Relaxed structures from a DFT study of Cu substituting for Si at the Σ5 (210)[001] symmetric tilt grain boundary in fluorite NiSi2

They can include metastable forms and reference structures, such as a clean host or a free molecule. Learned potentials proposed many of the starting structures, and made any amorphous part.

A periodic cell (CuNi84Si167), relaxed in r2SCAN with the first 42 atoms held:
252
Lattice="10.7722 0 0 5.3861 12.0437 0 0 0 25.7388" pbc="T T T"
Si 12.147 4.046 0.102
Si 4.014 4.057 0.12
Ni 2.696 5.966 0.09
Si 9.455 10.068 0.102
Si 12.093 10.079 0.12
Ni 10.775 11.988 0.09
Si 9.263 4.115 0.163
Si 6.57 10.136 0.163
Si 6.797 3.93 0.279
Si 14.876 9.952 0.279
Ni 10.621 0.058 0.409
Ni 7.928 6.08 0.409
Si 1.195 1.73 1.262
Si 4.316 1.717 1.298
Si 9.155 1.817 1.287
Si 12.395 7.739 1.298
Si 6.462 7.84 1.287
Si 9.274 7.751 1.262
Ni 6.696 1.787 1.36
Ni 4.003 7.809 1.36
Ni 10.716 3.628 1.915
Ni 8.023 9.65 1.915
Ni 5.268 3.761 1.99
Ni 13.347 9.783 1.99
Si 3.988 5.501 23.761
Si 6.817 5.533 23.784
Si 9.336 5.643 23.813
Si 12.13 5.596 23.805
Si 12.068 11.523 23.761
Si 9.437 11.618 23.805
Si 14.896 11.555 23.784
Si 6.643 11.665 23.813
Ni 5.478 3.757 24.126
Ni 10.667 3.772 24.136
Ni 7.974 9.794 24.136
Ni 13.557 9.779 24.126
Si 9.615 1.795 24.716
Si 6.922 7.817 24.716
Si 6.573 1.77 24.83
Si 3.88 7.792 24.83
Si 2.765 2.062 25.245
Si 10.844 8.084 25.245
Si 12.137 5.445 2.307
Si 3.983 5.642 2.291
Si 9.445 11.467 2.307
Si 12.062 11.663 2.29
Si 6.719 5.474 2.424
Si 9.371 5.472 2.36
Si 6.678 11.494 2.36
Si 14.799 11.495 2.425
Ni 2.699 1.21 3.013
Ni 10.778 7.232 3.015
Ni 8.15 1.218 3.223
Ni 5.458 7.241 3.222
Si 6.713 2.995 3.599
Si 12.112 3.01 3.647
Si 9.418 9.031 3.648
Si 14.793 9.017 3.598
Si 4.007 3.03 3.692
Si 9.45 3.018 3.736
Si 6.758 9.04 3.737
Si 12.086 9.053 3.692
Ni 2.654 4.869 4.144
Ni 10.733 10.89 4.144
Ni 8.1 4.842 4.199
Ni 5.408 10.863 4.202
Si 1.384 0.589 4.836
Si 4.022 0.609 4.831
Si 9.461 6.611 4.837
Si 12.102 6.632 4.833
Si 6.726 0.581 4.878
Si 9.461 0.579 4.905
Si 4.032 6.604 4.876
Si 6.769 6.602 4.905
Ni 5.373 2.384 5.486
Ni 10.833 2.383 5.501
Ni 8.14 8.405 5.505
Ni 13.454 8.408 5.482
Si 4.024 4.22 5.987
Si 6.737 4.188 5.996
Si 9.451 4.203 6.008
Si 12.147 4.225 6.001
Si 6.758 10.225 6.013
Si 9.456 10.248 6.003
Si 12.103 10.241 5.987
Si 14.82 10.208 6.001
Ni 10.792 5.995 6.641
Ni 8.101 12.018 6.64
Ni 5.383 5.967 6.672
Ni 13.464 11.986 6.672
Si 9.441 1.733 7.248
Si 1.377 1.758 7.27
Si 4.063 1.771 7.297
Si 6.733 1.752 7.278
Si 4.041 7.779 7.275
Si 6.747 7.757 7.253
Si 9.457 7.782 7.274
Si 12.139 7.795 7.29
Ni 2.709 3.604 7.775
Ni 8.102 3.569 7.751
Ni 5.413 9.592 7.764
Ni 10.79 9.627 7.775
Si 9.445 5.359 8.424
Si 12.128 5.382 8.442
Si 6.761 11.385 8.429
Si 9.437 11.405 8.441
Si 6.733 5.323 8.465
Si 4.075 5.351 8.506
Si 14.809 11.342 8.472
Si 12.16 11.367 8.507
Ni 10.779 1.097 9.032
Ni 8.088 7.119 9.034
Ni 5.412 1.12 9.086
Ni 13.483 7.147 9.072
Si 9.452 2.923 9.534
Si 6.779 2.938 9.644
Si 1.339 2.965 9.557
Si 4.048 2.975 9.644
Si 6.762 8.944 9.552
Si 9.417 8.988 9.557
Si 12.12 8.993 9.649
Si 4.087 8.953 9.654
Ni 10.771 4.752 10.229
Ni 8.095 10.779 10.235
Ni 5.432 4.719 10.264
Ni 13.51 10.727 10.275
Si 6.731 0.42 10.948
Si 1.269 0.486 10.907
Si 4.101 0.522 10.902
Si 4.033 6.466 10.932
Si 9.347 6.513 10.917
Si 12.16 6.542 10.877
Si 9.523 0.372 10.954
Si 6.825 6.401 10.955
Ni 2.608 2.252 11.247
Ni 8.196 2.243 11.264
Ni 5.498 8.27 11.287
Ni 10.681 8.291 11.259
Si 9.252 4.215 11.849
Si 6.566 10.25 11.85
Si 12.257 4.227 11.948
Si 9.593 10.28 11.961
Si 5.297 3.979 12.384
Si 13.445 9.926 12.378
Ni 13.426 6.024 12.848
Ni 5.385 0.076 12.983
Si 9.59 1.923 13.034
Si 4.065 2.002 12.994
Si 6.711 1.99 12.968
Si 4.025 7.922 13.047
Si 6.913 7.916 13.045
Si 12.156 7.956 12.997
Si 1.31 2.091 13.146
Si 9.361 8.106 13.144
Ni 8.231 5.94 13.239
Ni 5.535 12.027 13.22
Si 6.881 4.291 14.137
Si 11.856 10.308 14.147
Si 14.99 10.32 14.131
Si 9.671 4.21 14.172
Ni 12.152 4.234 14.229
Si 3.78 4.372 14.227
Si 7.006 10.256 14.157
Ni 9.469 10.258 14.224
Ni 8.149 2.38 14.782
Ni 5.533 8.517 14.776
Ni 2.813 2.27 14.862
Ni 10.883 8.269 14.851
Cu 3.958 6.602 15.135
Si 4.109 0.4 15.161
Si 9.483 0.535 15.22
Si 6.722 0.566 15.169
Si 12.245 6.416 15.194
Si 6.696 6.577 15.249
Si 1.368 0.551 15.285
Si 9.417 6.567 15.288
Ni 5.456 4.729 15.923
Ni 13.461 10.817 15.873
Ni 10.7 4.814 16.085
Ni 8.034 10.844 16.091
Si 1.366 3.038 16.459
Si 6.773 2.982 16.533
Si 4.042 8.947 16.47
Si 9.447 9.045 16.463
Si 4.09 2.983 16.56
Si 9.409 3.005 16.606
Si 6.729 9.037 16.614
Si 12.142 9.009 16.562
Ni 5.441 1.135 17.02
Ni 10.752 1.171 17.055
Ni 8.059 7.197 17.07
Ni 13.432 7.213 17.144
Si 4.052 5.446 17.618
Si 6.712 5.419 17.714
Si 12.143 11.414 17.696
Si 14.777 11.428 17.687
Si 9.393 5.442 17.776
Si 12.114 5.444 17.757
Si 6.703 11.46 17.767
Si 9.437 11.467 17.753
Ni 2.705 3.639 18.338
Ni 8.05 3.624 18.39
Ni 5.329 9.658 18.365
Ni 10.768 9.662 18.364
Si 4.058 1.805 18.843
Si 1.339 1.837 18.853
Si 6.715 1.791 18.868
Si 9.417 1.799 18.875
Si 4.01 7.827 18.888
Si 6.703 7.835 18.869
Si 12.109 7.835 18.9
Si 9.418 7.85 18.865
Ni 8.065 0.018 19.506
Ni 2.69 0.064 19.541
Ni 5.367 6.047 19.501
Ni 10.758 6.068 19.563
Si 4.021 4.26 20.133
Si 6.704 4.263 20.128
Si 9.415 4.278 20.133
Si 12.121 4.267 20.137
Si 6.718 10.31 20.113
Si 9.416 10.295 20.146
Si 14.785 10.275 20.132
Si 12.102 10.267 20.157
Ni 5.372 2.419 20.633
Ni 10.756 2.444 20.628
Ni 8.05 8.472 20.624
Ni 13.451 8.448 20.672
Si 6.728 0.641 21.302
Si 1.352 0.697 21.337
Si 9.404 0.656 21.294
Si 4.034 6.663 21.3
Si 6.706 6.679 21.294
Si 9.416 6.718 21.341
Si 4.005 0.677 21.364
Si 12.085 6.696 21.369
Ni 2.679 4.902 21.943
Ni 8.063 4.919 21.906
Ni 5.381 10.943 21.899
Ni 10.755 10.925 21.946
Si 6.737 3.052 22.422
Si 9.398 3.094 22.409
Si 6.703 9.117 22.409
Si 14.826 9.079 22.434
Si 4.044 3.054 22.498
Si 12.082 3.086 22.506
Si 9.385 9.109 22.505
Si 12.117 9.075 22.518
Ni 2.658 1.31 23.136
Ni 8.07 1.267 23.107
Ni 5.378 7.288 23.11
Ni 10.731 7.332 23.136

A periodic cell (CuNi84Si167), relaxed in r2SCAN with the first 42 atoms held:
252
Lattice="10.7722 0 0 5.3861 12.0437 0 0 0 25.7388" pbc="T T T"
Si 12.147 4.046 0.102
Si 4.014 4.057 0.12
Ni 2.696 5.966 0.09
Si 9.455 10.068 0.102
Si 12.093 10.079 0.12
Ni 10.775 11.988 0.09
Si 9.263 4.115 0.163
Si 6.57 10.136 0.163
Si 6.797 3.93 0.279
Si 14.876 9.952 0.279
Ni 10.621 0.058 0.409
Ni 7.928 6.08 0.409
Si 1.195 1.73 1.262
Si 4.316 1.717 1.298
Si 9.155 1.817 1.287
Si 12.395 7.739 1.298
Si 6.462 7.84 1.287
Si 9.274 7.751 1.262
Ni 6.696 1.787 1.36
Ni 4.003 7.809 1.36
Ni 10.716 3.628 1.915
Ni 8.023 9.65 1.915
Ni 5.268 3.761 1.99
Ni 13.347 9.783 1.99
Si 3.988 5.501 23.761
Si 6.817 5.533 23.784
Si 9.336 5.643 23.813
Si 12.13 5.596 23.805
Si 12.068 11.523 23.761
Si 9.437 11.618 23.805
Si 14.896 11.555 23.784
Si 6.643 11.665 23.813
Ni 5.478 3.757 24.126
Ni 10.667 3.772 24.136
Ni 7.974 9.794 24.136
Ni 13.557 9.779 24.126
Si 9.615 1.795 24.716
Si 6.922 7.817 24.716
Si 6.573 1.77 24.83
Si 3.88 7.792 24.83
Si 2.765 2.062 25.245
Si 10.844 8.084 25.245
Si 12.139 5.445 2.307
Si 3.984 5.641 2.291
Si 9.446 11.466 2.305
Si 12.062 11.663 2.29
Si 6.72 5.474 2.424
Si 9.372 5.472 2.36
Si 6.678 11.493 2.36
Si 14.8 11.494 2.425
Ni 2.699 1.209 3.014
Ni 10.778 7.232 3.015
Ni 8.151 1.217 3.221
Ni 5.458 7.24 3.223
Si 6.714 2.994 3.597
Si 12.112 3.009 3.647
Si 9.418 9.03 3.649
Si 14.793 9.016 3.599
Si 4.008 3.029 3.692
Si 9.45 3.017 3.735
Si 6.759 9.039 3.739
Si 12.088 9.05 3.693
Ni 2.656 4.869 4.145
Ni 10.734 10.889 4.143
Ni 8.101 4.841 4.198
Ni 5.408 10.861 4.202
Si 1.383 0.586 4.836
Si 4.023 0.608 4.832
Si 9.462 6.609 4.838
Si 12.103 6.631 4.832
Si 6.726 0.579 4.874
Si 9.461 0.577 4.902
Si 4.035 6.603 4.88
Si 6.769 6.6 4.906
Ni 5.376 2.382 5.484
Ni 10.833 2.381 5.499
Ni 8.14 8.401 5.506
Ni 13.456 8.405 5.488
Si 4.029 4.218 5.986
Si 6.74 4.186 5.996
Si 9.452 4.201 6.008
Si 12.147 4.223 6
Si 6.758 10.22 6.014
Si 9.455 10.244 6.001
Si 12.103 10.239 5.987
Si 14.822 10.206 6.003
Ni 10.794 5.992 6.641
Ni 8.099 12.013 6.64
Ni 5.39 5.964 6.676
Ni 13.463 11.985 6.669
Si 9.441 1.73 7.245
Si 1.378 1.755 7.266
Si 4.061 1.766 7.29
Si 6.733 1.751 7.277
Si 4.046 7.774 7.282
Si 6.754 7.753 7.26
Si 9.455 7.776 7.276
Si 12.141 7.79 7.294
Ni 2.713 3.599 7.767
Ni 8.102 3.57 7.754
Ni 5.414 9.588 7.767
Ni 10.786 9.621 7.773
Si 9.448 5.357 8.427
Si 12.136 5.377 8.435
Si 6.761 11.377 8.432
Si 9.434 11.398 8.44
Si 4.077 5.344 8.502
Si 6.734 5.323 8.48
Si 14.812 11.343 8.466
Si 12.155 11.367 8.499
Ni 10.782 1.095 9.028
Ni 8.094 7.114 9.047
Ni 5.404 1.116 9.081
Ni 13.491 7.139 9.082
Si 9.453 2.916 9.53
Si 1.342 2.959 9.548
Si 6.768 2.935 9.641
Si 4.04 2.969 9.639
Si 6.764 8.935 9.557
Si 9.425 8.981 9.566
Si 12.131 8.993 9.632
Si 4.096 8.951 9.663
Ni 10.785 4.748 10.223
Ni 8.092 10.77 10.24
Ni 5.42 4.712 10.267
Ni 13.507 10.732 10.258
Si 6.723 0.42 10.944
Si 1.263 0.477 10.911
Si 4.095 0.517 10.897
Si 4.041 6.453 10.942
Si 9.377 6.519 10.909
Si 12.173 6.538 10.89
Si 9.523 0.366 10.956
Si 6.835 6.389 10.976
Ni 2.602 2.254 11.246
Ni 8.184 2.228 11.25
Ni 5.514 8.261 11.297
Ni 10.711 8.299 11.258
Si 9.276 4.178 11.821
Si 12.272 4.238 11.949
Si 6.595 10.218 11.872
Si 9.588 10.265 11.959
Si 5.312 3.971 12.391
Si 13.364 9.983 12.363
Ni 13.452 6.06 12.943
Ni 5.378 0.072 12.972
Si 9.552 1.941 13.037
Si 4.052 1.976 12.99
Si 6.703 2.016 12.968
Ni 8.266 5.924 13.016
Si 3.988 8.001 12.978
Si 12.148 7.974 13.006
Si 1.297 2.088 13.137
Si 6.869 7.851 13.126
Si 9.354 8.089 13.138
Ni 0.109 0.011 13.19
Si 14.928 10.369 14.108
Si 9.645 4.23 14.158
Ni 12.142 4.222 14.22
Si 3.746 4.304 14.182
Si 6.868 4.39 14.168
Si 6.898 10.242 14.186
Ni 9.451 10.243 14.225
Si 11.82 10.317 14.169
Ni 8.113 2.42 14.786
Ni 5.347 8.523 14.779
Ni 2.784 2.24 14.858
Ni 10.863 8.256 14.856
Si 4.08 0.376 15.155
Si 6.686 0.599 15.167
Si 9.446 0.568 15.227
Si 12.193 6.398 15.158
Si 4.117 6.608 15.21
Cu 6.832 6.559 15.199
Si 1.333 0.535 15.279
Si 9.331 6.574 15.303
Ni 5.297 4.73 15.917
Ni 13.418 10.856 15.879
Ni 10.684 4.822 16.07
Ni 7.993 10.812 16.072
Si 6.711 3.013 16.517
Si 12.115 3.036 16.459
Si 9.441 9.049 16.476
Si 14.785 9.052 16.525
Si 4.031 2.963 16.573
Si 9.389 3.016 16.601
Si 6.701 8.954 16.573
Si 12.135 9.006 16.55
Ni 5.4 1.136 17.02
Ni 13.495 7.173 17.013
Ni 10.737 1.175 17.055
Ni 8.114 7.252 17.184
Si 6.695 5.473 17.621
Si 4.04 5.402 17.708
Si 12.112 5.441 17.737
Si 9.417 11.441 17.736
Si 12.127 11.442 17.71
Si 14.76 11.452 17.697
Si 9.393 5.453 17.779
Si 6.69 11.448 17.758
Ni 2.668 3.627 18.364
Ni 8.013 3.646 18.357
Ni 5.318 9.664 18.367
Ni 10.798 9.665 18.364
Si 1.318 1.819 18.858
Si 4.039 1.799 18.852
Si 6.697 1.802 18.856
Si 9.395 1.827 18.869
Si 4.011 7.817 18.858
Si 6.702 7.85 18.893
Si 12.133 7.819 18.855
Si 9.443 7.868 18.909
Ni 2.687 0.047 19.536
Ni 8.062 0.04 19.51
Ni 5.36 6.051 19.502
Ni 10.788 6.068 19.558
Si 4.013 4.253 20.148
Si 6.698 4.276 20.112
Si 9.406 4.287 20.109
Si 6.711 10.3 20.112
Si 9.423 10.287 20.144
Si 14.779 10.291 20.135
Si 12.113 4.261 20.158
Si 12.107 10.281 20.16
Ni 5.366 2.422 20.631
Ni 10.737 2.446 20.627
Ni 13.453 8.443 20.64
Ni 8.051 8.482 20.652
Si 6.724 0.649 21.305
Si 1.344 0.695 21.331
Si 9.397 0.66 21.299
Si 4.033 6.663 21.305
Si 6.704 6.683 21.29
Si 9.426 6.721 21.334
Si 4.001 0.674 21.361
Si 12.094 6.693 21.372
Ni 8.068 4.925 21.895
Ni 5.375 10.945 21.901
Ni 10.757 10.927 21.946
Ni 2.683 4.898 21.954
Si 6.737 3.061 22.414
Si 9.392 3.099 22.408
Si 6.699 9.121 22.418
Si 14.822 9.076 22.424
Si 4.044 3.049 22.506
Si 12.076 3.085 22.504
Si 9.386 9.112 22.514
Si 12.12 9.074 22.506
Ni 2.653 1.309 23.133
Ni 8.066 1.27 23.111
Ni 5.376 7.289 23.111
Ni 10.734 7.332 23.135

A periodic cell (CuNi84Si167), relaxed in r2SCAN with the first 42 atoms held:
252
Lattice="10.7722 0 0 5.3861 12.0437 0 0 0 25.7388" pbc="T T T"
Si 12.147 4.046 0.102
Si 4.014 4.057 0.12
Ni 2.696 5.966 0.09
Si 9.455 10.068 0.102
Si 12.093 10.079 0.12
Ni 10.775 11.988 0.09
Si 9.263 4.115 0.163
Si 6.57 10.136 0.163
Si 6.797 3.93 0.279
Si 14.876 9.952 0.279
Ni 10.621 0.058 0.409
Ni 7.928 6.08 0.409
Si 1.195 1.73 1.262
Si 4.316 1.717 1.298
Si 9.155 1.817 1.287
Si 12.395 7.739 1.298
Si 6.462 7.84 1.287
Si 9.274 7.751 1.262
Ni 6.696 1.787 1.36
Ni 4.003 7.809 1.36
Ni 10.716 3.628 1.915
Ni 8.023 9.65 1.915
Ni 5.268 3.761 1.99
Ni 13.347 9.783 1.99
Si 3.988 5.501 23.761
Si 6.817 5.533 23.784
Si 9.336 5.643 23.813
Si 12.13 5.596 23.805
Si 12.068 11.523 23.761
Si 9.437 11.618 23.805
Si 14.896 11.555 23.784
Si 6.643 11.665 23.813
Ni 5.478 3.757 24.126
Ni 10.667 3.772 24.136
Ni 7.974 9.794 24.136
Ni 13.557 9.779 24.126
Si 9.615 1.795 24.716
Si 6.922 7.817 24.716
Si 6.573 1.77 24.83
Si 3.88 7.792 24.83
Si 2.765 2.062 25.245
Si 10.844 8.084 25.245
Si 12.138 5.443 2.311
Si 3.982 5.64 2.293
Si 9.442 11.469 2.306
Si 12.062 11.662 2.293
Si 6.723 5.472 2.424
Si 9.373 5.472 2.357
Si 6.678 11.495 2.359
Si 14.798 11.495 2.425
Ni 2.694 1.212 3.012
Ni 10.778 7.229 3.015
Ni 8.149 1.218 3.224
Ni 5.459 7.238 3.22
Si 6.713 2.994 3.6
Si 9.42 9.029 3.646
Si 14.797 9.018 3.587
Si 4.003 3.031 3.693
Si 9.455 3.015 3.739
Si 12.108 3.013 3.656
Si 6.757 9.039 3.735
Si 12.08 9.054 3.681
Ni 10.73 10.889 4.142
Ni 8.11 4.837 4.194
Ni 2.651 4.867 4.153
Ni 5.408 10.864 4.201
Si 1.381 0.593 4.837
Si 4.019 0.61 4.827
Si 9.464 6.607 4.839
Si 12.1 6.631 4.84
Si 6.722 0.578 4.878
Si 9.459 0.579 4.908
Si 4.031 6.603 4.872
Si 6.78 6.598 4.894
Ni 5.366 2.379 5.482
Ni 10.831 2.383 5.51
Ni 8.143 8.404 5.5
Ni 13.452 8.417 5.453
Si 4.021 4.218 5.997
Si 6.736 4.179 5.981
Si 9.449 4.202 6.018
Si 12.144 4.233 6.029
Si 6.77 10.232 6.003
Si 9.452 10.25 6
Si 12.1 10.233 5.989
Si 14.816 10.207 5.996
Ni 5.401 5.96 6.65
Ni 10.792 5.993 6.648
Ni 8.103 12.027 6.636
Ni 13.457 11.982 6.673
Si 9.428 1.734 7.249
Si 4.067 7.791 7.223
Si 6.75 7.753 7.245
Si 6.717 1.74 7.28
Si 1.373 1.765 7.282
Si 4.055 1.778 7.299
Si 9.461 7.777 7.274
Si 12.138 7.797 7.274
Ni 8.075 3.56 7.744
Ni 5.428 9.6 7.743
Ni 2.704 3.609 7.79
Ni 10.781 9.623 7.773
Si 9.437 5.353 8.42
Si 6.752 11.393 8.415
Si 9.427 11.403 8.439
Si 6.729 5.328 8.464
Si 4.077 5.361 8.487
Si 12.124 5.419 8.528
Si 12.15 11.345 8.516
Si 14.803 11.329 8.465
Ni 10.763 1.086 9.026
Ni 8.088 7.124 9.03
Ni 13.549 7.191 8.963
Ni 5.398 1.115 9.087
Si 9.412 2.896 9.536
Si 6.759 8.948 9.539
Si 9.4 9.007 9.548
Si 6.754 2.942 9.641
Si 4.032 2.985 9.646
Si 12.086 2.973 9.566
Si 4.094 8.953 9.633
Si 12.129 8.911 9.682
Ni 10.685 4.678 10.212
Ni 8.061 10.8 10.231
Ni 5.417 4.734 10.267
Ni 13.503 10.717 10.268
Si 6.704 0.395 10.949
Si 9.496 0.381 10.934
Si 1.247 0.509 10.914
Si 4.074 0.531 10.893
Si 6.852 6.395 10.944
Si 3.953 6.462 10.909
Si 9.418 6.512 10.893
Cu 12.261 6.495 10.927
Ni 8.146 2.222 11.271
Ni 2.595 2.278 11.259
Ni 5.504 8.261 11.273
Ni 10.609 8.366 11.272
Si 9.183 4.21 11.836
Si 6.542 10.256 11.846
Si 12.256 4.327 11.936
Si 9.547 10.298 11.965
Si 5.281 3.967 12.366
Si 13.381 9.947 12.365
Si 12.132 7.919 12.915
Ni 5.37 0.061 12.992
Si 9.555 1.919 13.03
Si 4.053 1.966 12.993
Si 6.684 1.974 12.974
Si 6.901 7.906 13.035
Si 4.014 7.988 12.966
Si 1.287 2.129 13.139
Si 9.334 8.104 13.144
Ni 2.756 6.079 13.176
Ni 5.521 12.032 13.25
Ni 8.235 5.918 13.278
Si 9.722 4.182 14.144
Si 6.857 4.28 14.128
Si 11.84 10.293 14.148
Si 14.963 10.321 14.112
Ni 12.134 4.21 14.224
Si 3.78 4.265 14.204
Si 6.999 10.232 14.152
Ni 9.45 10.251 14.235
Ni 8.118 2.389 14.791
Ni 10.88 8.268 14.836
Ni 5.456 8.431 14.78
Ni 2.806 2.247 14.869
Si 4.091 0.375 15.168
Si 9.469 0.546 15.222
Si 6.704 0.559 15.17
Si 12.169 6.411 15.178
Si 4.029 6.608 15.185
Si 6.783 6.563 15.224
Si 1.349 0.544 15.284
Si 9.436 6.56 15.286
Ni 5.377 4.81 15.896
Ni 13.457 10.822 15.875
Ni 10.699 4.801 16.096
Ni 8.003 10.826 16.093
Si 1.358 3.021 16.469
Si 6.738 3.01 16.524
Si 4.047 9.027 16.507
Si 9.442 9.042 16.452
Si 12.147 8.997 16.539
Si 4.069 2.987 16.567
Si 9.393 3.003 16.603
Si 6.709 9.026 16.609
Ni 5.424 1.153 17.016
Ni 13.504 7.174 17.024
Ni 10.742 1.175 17.062
Ni 8.054 7.197 17.064
Si 4.052 5.411 17.704
Si 6.699 5.429 17.71
Si 12.128 5.438 17.741
Si 12.136 11.43 17.693
Si 14.77 11.449 17.7
Si 9.43 11.46 17.742
Si 9.387 5.441 17.773
Si 6.692 11.463 17.772
Ni 10.783 9.654 18.341
Ni 2.703 3.633 18.356
Ni 8.02 3.636 18.378
Ni 5.321 9.659 18.371
Si 1.334 1.831 18.86
Si 4.055 1.799 18.858
Si 6.704 1.794 18.87
Si 9.4 1.815 18.876
Si 4.01 7.819 18.873
Si 6.706 7.839 18.874
Si 12.135 7.826 18.854
Si 9.417 7.854 18.859
Ni 8.057 0.025 19.508
Ni 2.692 0.054 19.54
Ni 5.365 6.048 19.511
Ni 10.776 6.077 19.538
Si 6.702 4.263 20.14
Si 9.413 4.287 20.118
Si 12.118 4.267 20.146
Si 6.715 10.308 20.116
Si 9.426 10.288 20.139
Si 14.781 10.285 20.137
Si 4.019 4.25 20.161
Si 12.097 10.27 20.153
Ni 5.371 2.418 20.644
Ni 10.746 2.448 20.625
Ni 13.449 8.441 20.645
Ni 8.053 8.473 20.623
Si 6.726 0.641 21.308
Si 1.349 0.697 21.334
Si 9.399 0.659 21.295
Si 4.032 6.665 21.309
Si 6.708 6.683 21.297
Si 9.428 6.722 21.332
Si 4.004 0.673 21.367
Si 12.084 6.696 21.367
Ni 2.676 4.902 21.95
Ni 8.073 4.926 21.901
Ni 5.378 10.946 21.901
Ni 10.755 10.923 21.946
Si 6.743 3.056 22.426
Si 9.397 3.096 22.409
Si 6.704 9.119 22.409
Si 14.821 9.078 22.425
Si 4.041 3.05 22.51
Si 12.078 3.085 22.507
Si 9.384 9.108 22.506
Si 12.12 9.072 22.509
Ni 2.654 1.309 23.136
Ni 8.07 1.268 23.11
Ni 5.377 7.29 23.11
Ni 10.732 7.331 23.135
